DFT results

Within DFT-r2SCAN, Co2 Ir1 Ti1 (space group #123) is found to have a density of 11.63 g/cm³, an energy above competing phases of 77 meV/atom, a cohesive energy of 5.72 eV/atom and a states at Fermi level of 0.65 per eV per atom.
Within r2SCAN+rVV10, Br4 Cl1 O3 Y1 (space group #2) is found to have a density of 3.97 g/cm³, an energy above competing phases of 225 meV/atom and a cohesive energy of 3.20 eV/atom.
Within DFT-PBEsol, Ga1 H4 Rb1 (space group #129) is found to have a density of 2.78 g/cm³.
Within DFT-r2SCAN, Y3RuTe2 (space group P-3m1) is found to have a density of 6.21 g/cm³, a cohesive energy of 4.93 eV/atom and a states at Fermi level of 0.462 per eV per atom.
Cs4MgBr6 (space group I4/mcm) was studied in DFT-r2SCAN, where its density equals 3.49 g/cm³, its energy above competing phases equals 29 meV/atom and its cohesive energy equals 3.07 eV/atom.
Within vdW-DF-cx, ordered GaSe0.75S0.25 (space group #6) is found to have a density of 4.79 g/cm³ and an energy above competing phases of 5 meV/atom.
Within DFT-r2SCAN, Zr5Ir3C (space group P63/mcm) is found to have a density of 11.05 g/cm³, an energy above competing phases of 78 meV/atom, a cohesive energy of 7.22 eV/atom and a states at Fermi level of 0.90 per eV per atom.
Within DFT-r2SCAN, Sb1 Si1 Ta1 (space group #129) is found to have a density of 10.05 g/cm³ and a states at Fermi level of 0.20 per eV per atom.
O9 Se4 Zn2 (space group #5) was studied in r2SCAN+rVV10, where its density equals 4.86 g/cm³ and its cohesive energy equals 3.67 eV/atom.
stibnite (Sb2S3) was studied in r2SCAN+rVV10, where its density equals 4.31 g/cm³, its energy above competing phases equals 28 meV/atom and its cohesive energy equals 3.26 eV/atom. As measured, it has a density of 4.64 g/cm³ (orthorhombic) and a cohesive energy of 3.12 eV per atom (heats of formation).
As1 Ge1 Na1 (space group #186) was studied in DFT-r2SCAN, where its density equals 4.03 g/cm³ and its cohesive energy equals 2.96 eV/atom.
Al1 O3 Rh1 (space group #194) was studied in DFT-r2SCAN, where its density equals 5.98 g/cm³, its energy above competing phases equals 20 meV/atom and its cohesive energy equals 5.59 eV/atom.